LaYMgO₄ (space group #14) by r²SCAN+rVV10 => net spin moment 0.00 μB/atom
Ti₅W₃In₂ (space group #47) by r2SCAN => net spin moment 0.01 μB/atom
VMoS4F (space group R3m) by r²SCAN+rVV10 => net spin moment 0.00 μB/atom
Sc₃RhB₂ (space group #62) by r2SCAN (remark: the magnetic order is undecided) => net spin moment 0.13 μB/atom
EuNi₃N₃ (space group #15) by r2SCAN => net spin moment 0.00 μB/atom
Si2Sb2Te (space group P3m1) by r²SCAN+rVV10 => net spin moment 0.00 μB/atom
triniobium aluminide (space group #86) by r2SCAN => net spin moment 0.00 μB/atom
CaPt₃P₂F₂ (space group #1) by r2SCAN => net spin moment 0.00 μB/atom